DFT results

DFT-r2SCAN gives a free-standing 3.1 nm thick (111) film of Cu (Fm-3m) (15 atomic layers, with 9 N atoms/nm² adsorbed in an ordered layer on the top face, 300 K, current along [1-21]) (remark: not checked against measurements; the adsorbed layer is unstable against desorbing as molecules) a ballistic conductance per width (Fermi level shifted by -0.2 eV) of 37.0 G₀/nm, a ballistic conductance per width (Fermi level shifted by -0.1 eV) of 37.3 G₀/nm, a ballistic conductance per width (Fermi level shifted by +0.1 eV) of 35.9 G₀/nm and a ballistic conductance per width (Fermi level shifted by +0.2 eV) of 33.9 G₀/nm. DFT-HSE06 predicts that a Fe interstitial in 4H-carborundum (total magnetic moment 0 μB for q = +2 and 1 μB for q = +1, metastable configuration at q = +1) (remark: a lower electronic state was found; such barriers missed their lab check, and real ones can be far lower) has a Marcus capture barrier (electron capture at charge +2) of 1.39 eV, a classical capture barrier from the configuration-coordinate curves (hole capture at charge +1) of 0.36 eV and a Marcus capture barrier (hole capture at charge +1) of 0.38 eV. B2GP-PLYP-D3(BJ)//ωB97X-D3(BJ) predicts that the electron-impact fragmentation of RuF(CO)4 gas into the cation Ru(CO)4⁺ and the atomic anion F⁻ (remark: not checked against measurements) has a thermochemical threshold energy at 0 K of 7.63 eV. transition-state theory on rev-vdW-DF2//r²SCAN+rVV10 gives the reaction [C5H4N]* + Mo(CO)6 → [C5H4N]Mo(CO)5* + CO at a full inhibitor layer of pyridine (bound by pyridine → C5H4N* + ½ H2; 4.6 per nm²) on Mo (110), bare (supercell area 1.54 nm², p_gas = 10 Pa) (remark: not checked against measurements; with estimated vibrations) a Arrhenius activation energy of desorption of the gaseous product (250 °C) of 0.71 eV and a log10 of the rate constant of desorption of the gaseous product in s⁻¹ (250 °C) of 12.2. PBE0-D3(BJ)//ωB97X-D3(BJ) predicts that gaseous NO3 (name: the neutral radical of the nitrato ligand) (remark: this method's mean absolute error is over its lab check's limit) has an adiabatic electron affinity of 3.80 eV. PBEsol (partly with r²SCAN force constants) + T-matrix gives Au replacing Si in beta-trisilicon tetranitride (charge state -3, Au relaxed off-center) (remark: not checked against measurements; the defect's scattering is probably a little low; a weak resonance can come from the cell's size; this method makes the pure crystal's conductivity far too high) a resonant phonon-scattering frequency of 2.0 THz. DFT-r2SCAN gives an In atom (bonded to 6 O; 3.03 Å from the defect) at interstitial H (charge +1; as a hydroxyl; nearest metals Zn at 2.3 Å, Ga at 2.4 Å, Zn at 2.9 Å, Zn at 3.0 Å and In at 3.0 Å) in amorphous phase of In-Ga-Zn-O with 2:1:1 cation stoichiometry (remark: not checked against measurements; a learned potential made the glass; the structure isn't a minimum in HSE06; without the cell's charged background, about 0.2 eV higher per unit of positive charge; with the core hole its sign may differ) an initial-state In 1s binding-energy shift (relative to its element's mean in the defect-free film) of 0.13 eV and an initial-state In 1s binding-energy shift (relative to the same atom without the defect) of 0.13 eV. DFT-r2SCAN gives the W–vacancy pair in fcc elemental rhodium (in the lowest-energy configuration along its migration path) (remark: a rival form or path lies close; the same calculation in PBEsol missed its lab check) a lowest principal value of the elastic dipole (positive if it expands the crystal) of -5.4 eV, a middle principal value of the elastic dipole (positive if it expands the crystal) of -5.4 eV and a highest principal value of the elastic dipole (positive if it expands the crystal) of -5.3 eV. rev-vdW-DF2 gives CHC* → CH* + C* on Al-terminated θ-CuAl2(001) a C-C distance in the transition state (breaking bond) of 2.09 Å, a magnitude of the transition state's imaginary frequency (rigid slab) of 310 cm-1, a net Bader charge on the adsorbate in the transition state of -3.61 e and a zero-point correction to the forward barrier of -0.06 eV. PBEsol on HSE06 geometries predicts that a complex of Sb at a substitutional site and a Si self-interstitial in diamond cubic elemental silicon (charge 0, spin 1/2, about Cs symmetry, nucleus: Sb with 2 Si at 2.45 to 2.47 Å, part of the defect and with the most spin) has a quadrupole coupling eQVzz/h of ¹²¹Sb of -315 MHz and a net spin on the atom (in its Voronoi cell) of 0.319 electrons. RPA on r²SCAN's orbitals predicts that an extra K atom in H-free amorphous silicon oxycarbide with 9% C (charge state +1, averaged over cells) (remark: not checked against measurements; the glass is a bond-switching model; a lower path may be missing; from 1 of 3 cells) has a change from r2SCAN in the barrier to migrate 10 Å from its lowest site of 0.03 eV. PBE0-D3(BJ)//ωB97X-D3(BJ) gives the appearance of Br⁺ from gaseous SiCl2Br2 under electron impact (co-products: SiCl2Br + 2 e⁻) (remark: not checked against measurements) a thermochemical threshold energy at 0 K of 15.53 eV. B3LYP-D4/C-PCM with no outer waters predicts that [Pt(C6H5N3)(OH)(H2O)2]⁺ dissolved in water (square planar, singlet, ligand bound by 1 ring N, protonated at ring N; ligand, in any protonation state: benzotriazole) has a bond length from Pt to the ligand's ring N of 1.982 Å, a bond length from Pt to hydroxide of 1.977 Å, a shortest bond length from Pt to water of 2.087 Å and a longest bond length from Pt to water of 2.106 Å. r²SCAN-D4//PBE0-D3(BJ) gives the gas-phase reaction PH2(tBu) → PH2 + tBu a bond dissociation enthalpy at 298 K of 241.5 kJ/mol. r²SCAN+rVV10 gives a top Ti atom (originally bonded to 5 O) carrying 3 acac (the surface has 3 H on its O atoms) on clean (101) surface of anatase TiO2 (1.55 nm² supercell) (remark: a state may be metastable; crowded by its periodic images) a Bader charge of the Ti atom of 2.37 e, a total Bader charge of the ligands of -1.75 e, an outward displacement of the Ti atom of 2.83 Å, a length of the Ti atom's shortest bond to the surface of 1.79 Å and a number of the Ti atom's remaining bonds to the surface of 1. DFT-r2SCAN predicts that an O atom (bonded to 3 In; 3.07 Å from the defect) at interstitial H (charge -1; as H on metal; nearest metals Ga at 1.5 Å, In at 3.0 Å, Ga at 3.2 Å, Ga at 3.4 Å and Ga at 3.5 Å) in InGaZnO4 (amorphous, low density, 4.75 g/cm³) (remark: such values missed their lab check; a learned potential made the glass; usually not the lowest form at this charge) has a quadrupole coupling C_Q of ¹⁷O of 5.08 MHz and a field-gradient asymmetry η of 0.42.